First-principles data

We ran r²SCAN on hexagonal Zn₃WO₅ (zinc tungsten oxide) in P6̄2m and found that its magnetic moment per atom is 0.0 μ_B/atom.
When monoclinic CaAlO₂ (calcium aluminum oxide) in Pc is calculated with r²SCAN, the magnetic moment per atom is 0.0 μ_B/atom.
We ran r²SCAN+U on monoclinic ScCoMgCu₄Cs₄F₂₄ in P2/m and found that its volume is 16 A^3/atom.
When triclinic LaGa₃O₃ (lanthanum gallium oxide) in P1̄ is calculated with r²SCAN, the magnetic moment per atom is 0.0 μ_B/atom.
We ran r²SCAN+U on orthorhombic RuNi₃MgLi₃O₈ in Cmm2 and found that its maximum local moment m_max is 1.65 μ_B, its μ0M is 0.00 T and its energy by which FM order is favored over the best competing order is -49.2 meV per magnetic atom.
When tetragonal SrNiHf₂O₆ (strontium nickel hafnium oxide) in I4/mmm is calculated with r²SCAN+U, the volumetric mass density is 7.21 g/cc and the ΔE vs. competing phases is 199 meV atom⁻¹.
When monoclinic ZrSc₁₀O₂N₁₀ in C2/m is calculated with r²SCAN, the compression modulus is 199 GPa.
When trigonal NiTiTe₄ (nickel titanium telluride) in P3̄m1 is calculated with r²SCAN+rVV10, the volumetric mass density is 6.82 g/cc, the ΔE vs. competing phases is 2 meV atom⁻¹, the atomization energy per atom is 3.84 eV per atom and the total DOS at the Fermi energy is 0.49 per eV per atom.